Calculated properties

4H-SiC in P63mc, Ir on Si's site, 4H polytype, hexagonal (h) Si site, charge +1 by PBEsol (remark: from a small supercell, whose images affect the defect strongly) => iridium–carbon distance for the 3 closest carbon neighbors 1.97 Å, distance between Ir and its 4th closest C neighbour 2.00 Å